Calculated properties

crystal, space group, theory, DOS within ~0.2 eV of E_F [states/eV per atom]
Sn2PbSi, P-6m2, HSE06, 0.146